Formula	Space group	Functional	Remark	Result	experiment
hexagonal GaP	-	PBE	doubtful	static dielectric constant ε0 12.5	GaP (zincblende, F-43m): static permittivity 11.1 (300 K)
In2Bi	P63/mmc	PBE	-	near-Fermi-level density of states (DOS, window half-width ≈ 0.4 eV) 0.428 states/eV per atom	-